[HSE06 ΔSCF on r2SCAN+rVV10 geometries] hydroxylated monoclinic HfO2(001), with 7.6 bridging OH per nm², F atom (bonded to Si; F-Si 1.64 Å) of intact adsorbed SiF4, coverage 0.95 per nm² (remark: its lab check passed, but had no case like this): F 1s binding energy (referenced to the vacuum level of the adsorbate-free surface, calibrated to one measured line) = 690.64 eV